- MnAl6 [Cmcm], Re substituting for Mn, 1 in 4: optB86b-vdW density of states within about 0.4 eV of the Fermi level 0.316 states/eV per atom